Computed values

hybrid DFT (HSE06) predicts that In2Re3Se6 in C2/c has a calculated bandgap energy of 1.3 eV.
As measured, Ni2Si (Pnma) has a density of 7.4 g/cm³ (300 K). DFT (r2SCAN) gives hexagonal dinickel silicide in P-62m, #189 a density of 7.51 g/cc, a cohesive energy per atom of 5.17 eV per atom and a N(E_F) of 0.298 per eV per atom.
r2SCAN+rVV10 predicts that orthorhombic AcZn3P3 in Pnma, #62 has a ΔE_f of -0.7 eV per atom.
DFT (r2SCAN) gives tetragonal Ni3Cu2Be4Zn2 in I4/mmm, #139 (remark: the magnetic order is undecided) a magnetic moment of 0.0 Bohr magnetons per atom.
r2SCAN+rVV10 gives the (001) surface of Na3ErCl6 in P21/c a CO adsorption energy with the functional used in this calculation of -0.36 eV.
VASP (PBEsol with hybrid band edges) predicts that beryllium-doped BP with a dopant concentration of 10^19 cm⁻³, annealed at 600 °C after growth at 1100 °C, an anion share of 0.5 and a hydrogen partial pressure of 10^−1 bar (remark: in holes, at the solubility limit) has a log10 of the doping limit in cm⁻³ of 18.64.
hybrid DFT (HSE06) gives trigonal PtSeS in P3m1, #156 a calculated minimum direct band gap of 1.23 eV.
DFT (r2SCAN) gives Mg10Os4SiH24 in I4/m a density of 4.91 g/cc, an energy relative to the most stable decomposition products of 4 meV atom⁻¹ and a cohesive energy per atom of 3.21 eV per atom.